| formula | symmetry | case | method | remark | work function Φ [eV] |
|---|---|---|---|---|---|
| TaMoO4 | Cmmm | (100) surface, 3.5 Å film | HSE06 | doubtful | 5.88 |
| BaPdZn2(001) slab | Cmcm | 3.8 Å film | r2SCAN+SOC | - | 3.49 |
| HfSe2TaTe2 | Cm | ultrathin sheet, 1 layer | GAM | doubtful | 4.20 |
| RhSc2Zn(110) slab | Fm-3m | 4.6 Å film | WC | - | 3.37 |
| Ag2RhZr(100) slab | I4/mmm | 3.8 Å film | HSE06 | - | 3.97 |
| In4Rh3(0001) slab | R-3m | 21.7 Å film | vdW-DF-cx | - | 4.44 |
| C2Nb3P2Ti(11-20) slab | P3m1 | 4.9 Å film | HSE12s | - | 4.24 |
| Ni5Pd7 | - | (100) thin film, about 11 Å thick, with Co for the outermost Ni | r2SCAN | - | 4.76 |